Simulation summary

Task: estimate the r²SCAN result for the vacancy–Ga complex (V_O–Ga_Hf) in HZO (space group Pc, No. 7) (polar orthorhombic phase, Hf and Zr in alternate (001) planes, charge -3, on the O site with 2 Hf at 2.04 to 2.14 Å and 1 Zr at 2.17 Å) (remark: such values missed their lab check).
Answer: O 1s binding energy shift relative to defect-free bulk in the initial-state approximation (single atom 2.1 Å from the defect centre) -0.24 eV, O 1s binding energy shift relative to defect-free bulk in the initial-state approximation (single atom 2.3 Å from the defect centre) -0.47 eV, initial-state O 1s BE shift vs. pristine bulk (one atom at 2.8 Å from the defect center, lower-valued of 2 distinct environments there) -0.98 eV, initial-state chemical shift of the oxygen 1s binding energy, referenced to the perfect lattice, for the atom with the higher value of 2 distinct kinds lying 2.8 Å from the centre of the defect -0.89 eV, O 1s binding energy shift relative to defect-free bulk in the initial-state approximation (single atom 3.0 Å from the defect centre) -0.25 eV and initial-state ΔBE(O 1s) w.r.t. perfect crystal (one atom at r = 3.2 Å from defect center, 3rd highest value of 3 site types at this r) -1.00 eV

Task: estimate the ωB97M-V/SMD//B3LYP-D4 result for the aqueous cleavage of the Ge-Ge bond of Ge(OH)3-GeH3 (a cluster model of germanium) by HF2⁻ with NH4⁺ (3 further explicit waters, etchant at 1 mol/L, its parts already together, associative path) (remark: this method missed its lab check).
Answer: electronic energy ΔE of the prereaction complex referenced to the free reactants -45.1 kJ mol⁻¹, ΔEel(separated reactants → TS1, Ge–F formation + H transfer) -13.7 kJ mol⁻¹, Eel(INT1, adduct) − Eel(separated reactants) -32.4 kJ mol⁻¹, TS2 electronic energy referenced to the free reactants (Ge-Ge bond-breaking step) 84.7 kJ mol⁻¹, electronic energy change from the isolated reactants to the second intermediate (bond cleaved, center bearing a new group) 78.8 kJ mol⁻¹ and electronic energy of TS3 (H transfer) relative to the separated reactants 98.2 kJ mol⁻¹

Task: estimate the ωB97X-D3(BJ) result for gaseous BCl2(iPr-amd)⁻ (doublet, anion of: dichloro(N,N'-diisopropylacetamidinato)borane).
Answer: zero-point energy 6.816 eV

Q: What does r²SCAN on HSE06 geometries give for the Ti–N complex (Ti_Si–N_C) in 4H-silicon carbide (4H polytype, charge 0, spin 1/2, on the hexagonal site of C and the quasi-cubic site of Si, about Cs symmetry, nucleus: Ti with 3 C at 2.01 to 2.13 Å and 1 N at 2.11 Å, part of the defect and with the most spin) (remark: transition-metal guests' couplings missed their lab check; much of the isotropic part may be the PAW potential's error; the orbital term is left out, and may be large; in a test radical the isotropic part was over 25% off the all-electron value)?
A: The ⁴⁷Ti isotropic hyperfine coupling constant is 17.5 MHz.

Task: estimate the r²SCAN with half a core hole result for an O atom (neighbours Ga at 1.84 Å (which has 4 O), Ga at 1.90 Å (4 O), In at 2.11 Å (5 O); 2.45 Å from the defect) at an O vacancy (charge +2; the missing O was bonded to 2 In and 2 Ga; nearest metals Ga at 2.3 Å, In at 2.4 Å, Ga at 2.4 Å, In at 2.4 Å and Ga at 3.3 Å) in a-InGaO (In:Ga = 1:2) (remark: such values missed their lab check; a learned potential made the glass).
Answer: ΔE_onset (O K-edge XAS, relative to the same atom without the defect) -0.25 eV and O K-edge absorption centroid shift relative to the same atom without the defect -0.43 eV

Task: estimate the harmonic transition-state theory on rev-vdW-DF2 result for the reaction I2* → 2 I* on N-terminated ε-TaN(10-11) (remark: this method missed its lab check on barriers; no saddle, as the path falls straight to the products; a reactant or product has no intact minimum).
Answer: log10 kb (s⁻¹ per site, unit coverages) at 300 °C -25.4

Task: estimate the r²SCAN result for a free-standing 0.97 nm diameter [0001] nanowire of Pt2Al3 (space group P-3m1) (24 atoms per repeat, as Al14Pt10) (remark: not checked against measurements).
Answer: formation energy per atom relative to the bulk compound at 0 K (chemical potential of excess atoms taken from platinum metal) 0.656 eV/atom and E_excess/A_nominal at 0 K (surplus atoms vs. metallic Pt) 1.60 J/m2

Q: What does ωB97M(2) with measured sublimation enthalpies and rev-vdW-DF2's formation energy of the solid give for the reaction 2 Ni(dmap)2(g) + 9/2 [AlH(CH3)2]2(g) → Ni2Al3(s) + 6 Al(CH3)3(g) + 4 CH3N(CH3)CH2C(CH3)O(g) + 13/2 H2(g) (dmap: 1-dimethylamino-2-propoxide) (remark: the same calculation in ωB97M-V missed its lab check)?
A: The enthalpy of reaction at 298 K is 3.07 eV.

Task: estimate the rev-vdW-DF2 result for the band of the O-H stretch of OH bonded to Ga (one mode per cell) at the reacting site before the step O-H* + HfCl4 → O-HfCl3* + HCl on amorphous InGaZnO4 surface model (OH coverage = 6.9 nm⁻²) (1.2 nm² cell) (remark: such values missed their lab check in r2SCAN+rVV10; one small patch, and a learned potential made the glass).
Answer: harmonic frequency ω 3670 cm-1

Q: What does rev-vdW-DF2 give for a parallel heterobilayer of MgBr2 on GaSe with AbbA BcA stacking (sites lettered from the bottom, anions in capitals, strained to a common lattice) (remark: not checked against measurements)?
A: The valence band edge Ev relative to the vacuum above the top surface is -5.844 eV and the energy of the conduction band bottom with the top-side vacuum level set to zero is -4.080 eV.

Task: estimate the PBEsol on r²SCAN+rVV10 geometries result for a shorted capacitor of wurtzite Al0.67Sc0.33N (0001) between Pt(111) electrodes (8 cation planes thick, ordered alloy with zigzag chains of the rarer cation, fcc Pt strained to fit the film, abrupt single-domain model, with Mo in place of the metal of the electrode's first plane at its top interface, at the top electrode) (remark: the same calculation in r2SCAN+rVV10 missed its lab check; an electrode reconstructed; includes any change in the interface's bonding).
Answer: change in electron Schottky barrier height on polarization reversal (P away from minus toward the electrode) -0.63 eV

Task: estimate the B2GP-PLYP-D3(BJ)//ωB97X-D3(BJ) result for Cl atom loss on electron ionization of gaseous YCl2(NiPr2) leaving a rearranged YCl(NiPr2)⁺ cation and 2 free electrons (remark: not checked against measurements).
Answer: thermochemical threshold Eth(0 K) 10.78 eV

Task: estimate the optB88-vdW//rev-vdW-DF2 result for a Me-amd adlayer on the Al-terminated (100) surface of NiAl (1.49 nm² cell, Me-amd: N,N'-dimethylacetamidinate) (remark: not checked against measurements; a forced packing, past saturation).
Answer: integral formation energy per adsorbate at 4.7 nm⁻² coverage, vs. CH4(g), NH3(g) and H2(g) 3.16 eV

Task: estimate the HSE06 result for Be on Ga's site next to Sn on Ga's site in beta-Ga2O3 (space group C2/m) (charge +1, spin 1/2, on the Ga site with 4 O at a mean 1.84 Å and the Ga site with 6 O at a mean 2.00 Å, about Cs symmetry, nucleus: Ga with 6 O at 1.94 to 2.09 Å, 4.18 Å from the atom with the most spin, mean of 2 alike) (remark: the isotropic part lacks core polarization).
Answer: Fermi contact term for ⁶⁹Ga -3.27 MHz and axial hyperfine coupling constant b of ⁶⁹Ga (with A∥ = a + 2b) 0.22 MHz

Q: What does transition-state theory on PBEsol with r²SCAN+rVV10's prefactor give for an isolated Mo adatom on Al(111) under 1.5% biaxial compressive strain (remark: not checked against measurements; the search for paths was incomplete; a saddle lies slightly off the traced path; functionals disagree on its spin; only a scale, as the barrier is under 3 kT)?
A: The jump rate per path along the easiest diffusion direction at 100 °C is 2.1e+11 s⁻¹, the jump rate per path along the easiest diffusion direction at 250 °C is 4.6e+11 s⁻¹ and the jump rate per path along the easiest diffusion direction at 400 °C is 7.2e+11 s⁻¹.

Task: estimate the HSE06 result for a C atom (bonded to 3 C at 1.49 to 1.51 Å; 0.5 Å from the defect's centre; 5.7 Å into the 4H-SiC from the interface at the Si face (0001) of 4H-SiC) at a Si vacancy (charge +2; 5.8 Å into the 4H-SiC from the interface at the Si face (0001) of 4H-SiC) in a stack of SiO2 on the polar faces of 4H-SiC (remark: one small model of the interface; atoms move off their sites).
Answer: C IAO charge (ground state) 0.18 e

Q: What does ωB97X-D3(BJ) give for gaseous S(OEt)2⁻ (doublet, anion of: diethoxosulfur)?
A: The zero-point energy is 3.778 eV.

Task: estimate the LAK on r²SCAN geometries result for a Zn atom (bonded to 4 O; 3.40 Å from the defect) at an O vacancy holding one H (charge +1; as H on metal; the missing O was bonded to 1 Ga and 2 Zn; nearest metals Ga at 1.8 Å, Zn at 2.1 Å, Zn at 2.8 Å, Zn at 3.2 Å and Zn at 3.3 Å) in amorphous oxide with a metal composition of In:Ga:Zn = 1:1:4 (remark: such values missed their lab check; a learned potential made the glass; the sign means little, as η is near 1).
Answer: ⁶⁷Zn NQCC (C_Q) -17.2 MHz

Task: estimate the RPBE on r²SCAN+rVV10 geometries result for an MFM capacitor at 0 V (ferroelectric: Pca21 Hf0.5Zr0.5O2 (001), both electrodes: Si-terminated CoSi2 (001)) (8 cation planes thick, ordered alloy, fluorite-type CoSi2 strained to fit the film, abrupt single-domain model, polarization counted from cubic fluorite, with 1/2 O removed for each outermost cation at its top interface, at the top electrode) (remark: the same calculation in r2SCAN+rVV10 missed its lab check; the electrode is strained by up to 5.1%; includes any change in the interface's bonding).
Answer: change in electron Schottky barrier height on polarization reversal (P away from minus toward the electrode) 0.42 eV

Q: What does binary-encounter-Bethe (BEB) theory on G0W0 levels//ωB97X-D3(BJ) give for gaseous WO2Me2 (name: dimethyldioxotungsten) (remark: not checked against measurements)?
A: The total electron impact ionisation cross-section at 100 eV is 13.8 Å², the total electron impact ionisation cross-section at 200 eV is 11.3 Å², the total electron impact ionisation cross-section at 500 eV is 6.84 Å² and the total electron impact ionisation cross-section at 1000 eV is 4.19 Å².

Q: What does r²SCAN give for the O–Ga complex (O_As–Ga_As) in cubic gallium arsenide (in its lowest form at each charge) (remark: the spin is unsure)?
A: The relaxation volume in charge state +1 with the Fermi level at the valence band maximum is -9.3 Å³, the Ω_rel for q = +1 with EF at the conduction-band minimum is 8.5 Å³, the lowest (most negative or least positive) strain derivative of the formation energy among defect orientations, (001) biaxial tension, charge state +1, Fermi level at the valence band maximum is -22 meV/%, the (dE_f/dε_∥)_max over orientations, (001) biaxial strain, tension positive, q = +1, EF = E_VBM is 88 meV/%, the minimum ∂E_form/∂ε over orientations, uniaxial tension along [110] with lateral relaxation, charge state +1, Fermi level at Ev is -50 meV/% and the upper limit over orientations of the formation energy vs. tensile strain slope, uniaxial stress along [110], charge +1, Fermi energy at the valence band edge is 108 meV/%.

Q: What does optB86b-vdW on r²SCAN geometries give for dissolved Y in Al3Sc (space group Pm-3m) (rich limits set by the pure elements or spontaneous vacancies, ignoring other compounds) (remark: the same calculation in r2SCAN missed its lab check; this route is in doubt)?
A: The Al-rich equilibrium activation enthalpy of diffusion via V_Al, with its most stable site as the zero of energy is 5.64 eV and the Sc-rich equilibrium activation enthalpy of diffusion via V_Al, with its most stable site as the zero of energy is 2.44 eV.

Q: What does transition-state theory on HSE06-D3(BJ)//r²SCAN+rVV10 give for the etch step H2O2(g) → H2O (near the surface, with no covalent bond to it) + O (on the site's neighbour Si and a further Ge), with the surface's Si-Ge parted (the first reaction of H2O2 near the Si-Si back bond of (*Ge)(*GeH)(*Si)SiH) on (100) surface of Si0.5Ge0.5 in the 2×1 reconstruction with one H at each end of every dimer (near the site: one Si that starts bonded to Si at 2.36, Si at 2.36, Si at 2.39 and Ge at 2.41 Å, 1.22 nm² cell) (remark: r2SCAN+rVV10 missed its lab check on barriers; another bond may react more easily; one random arrangement of the alloy)?
A: The log10 of the elementary-step rate per free surface site in s⁻¹ from the gas at p = 1 Torr and T = 25 °C is -11.6, the log10 of the elementary-step rate per free surface site in s⁻¹ from the gas at p = 1 Torr and T = 250 °C is -5.4, the log10 of the elementary-step rate per free surface site in s⁻¹ from the gas at p = 1 Torr and T = 600 °C is -1.8, the log10(k/s⁻¹) for barrier crossing from the adsorbed state at 25 °C is -5.5, the log10(k/s⁻¹) for barrier crossing from the adsorbed state at 250 °C is 2.2 and the log10(k/s⁻¹) for barrier crossing from the adsorbed state at 600 °C is 6.4.

Task: estimate the RPBE//r²SCAN+rVV10 result for the reaction O-H* + Ti(C5Me5)(OMe)3 → O-Ti(C5Me5)(OMe)2* + MeOH (first ligand exchange) on hydroxylated α-Al2O3(0001), with 15.3 bridging OH per nm² (1.37 nm² cell) (remark: r2SCAN+rVV10 missed its lab check on barriers; other bonds change too).
Answer: Ea,rev (from adsorbed products) 0.91 eV

Q: What does PBE0-D3(BJ) on r²SCAN+rVV10 geometries give for the reaction Y-O + HCl → Y-Cl + H-O of one molecule with one Y-O bond in a-Y2O3 (at one 2.32 Å bond picked for a low transition state, with the attacked Y bonded to 6 O, and the leaving O to 3 Y at angles of 96° and 131° to the bond) (remark: the same calculation in r2SCAN+rVV10 missed its lab check on reaction energies; a learned potential made the glass; other bonds change too; the search is unsure in glasses with a metal; the molecule falls apart with no barrier)?
A: The energy change on reaction, starting from the free gas and the gas-free glass (negative when favoured) is -1.62 eV.

Task: estimate the rev-vdW-DF2 result for HCHO on Ru(0001) with 1.3 hfac nm⁻² preadsorbed (1.59 nm² cell, hfac: hexafluoroacetylacetonate) (remark: this method missed its lab check on clean surfaces).
Answer: adsorption energy E_ads (negative = bound) -1.45 eV

Q: What does PBEsol on HSE06 geometries give for Co on Ti's site in anatase TiO2 (space group I41/amd) (charge 0, spin 1/2, about C2v symmetry, nucleus: Ti with 6 O at 1.92 to 2.00 Å, 3.03 Å from the atom with the most spin, mean of 2 alike) (remark: a lower, rearranged state exists)?
A: The atomic spin population (Voronoi partitioning) is 0.001 electrons.

Task: estimate the G0W0@ωB97X-D3(BJ)//ωB97X-D3(BJ) result for gaseous NiCl2(NMe3) (name: dichloro(trimethylamine)nickel) (remark: not checked against measurements).
Answer: ionisation energy of occupied level 31, counted from the highest, degenerate levels grouped 24.0 eV and ionisation energy of occupied level 32, counted from the highest, degenerate levels grouped 30.1 eV

Q: What does r²SCAN+rVV10 give for GaN, layered hexagonal, buckling suppressed by constraint, cation-site dopants Mg (16.7%) and Ti (16.7%) (clamped to the wurtzite phase's (0001) plane at +2% biaxial strain, one quasi-random Ga32Mg8Ti8N48 cell)?
A: The unit-cell volume per cation site is 21.87 Å³, the c/a is 1.414 and the average in-plane normal stress, (σ1 + σ2)/2, tension positive is -11.1 GPa.

Q: What does r²SCAN give for an O atom (bonded to 1 In, 1 Ga and 2 Zn; 3.73 Å from the defect) at interstitial H (charge -1; as a hydroxyl; nearest metals In at 2.3 Å, In at 2.5 Å, Zn at 2.5 Å, Zn at 2.6 Å and Zn at 2.7 Å) in amorphous oxide with a metal composition of In:Ga:Zn = 2:1:3 (remark: such values missed their lab check; a learned potential made the glass; metals trap two of the electrons, and in HSE06 such forms are almost never as stable as charge +1; the sign means little, as η is near 1)?
A: The electric quadrupole coupling constant C_Q of the O-17 nucleus is -2.26 MHz and the asymmetry parameter of the nuclear quadrupole interaction is 0.90.

Task: estimate the RPBE on rescaled r²SCAN geometries result for B at an interstitial site (B_i) in niobium trialuminide (space group I4/mmm, No. 139) (most stable site, B next to 4 Al and 2 Nb, B taken from B2H6 with release of H2) (remark: not checked against measurements).
Answer: E_sol (no ZPE) 1.64 eV and solution energy including r2SCAN zero-point energy 1.34 eV

Task: estimate the ωB97M-V//r²SCAN+rVV10 result for the reaction InCl3(g) → InCl2* + Cl* (dissociative adsorption) at neighbouring atoms of two dimers in one row (bare Si and bare Si) on 2×1-reconstructed Si(001), otherwise H-terminated (2.36 nm² cell) (remark: not checked against measurements).
Answer: product energy referenced to the separated reactants -3.60 eV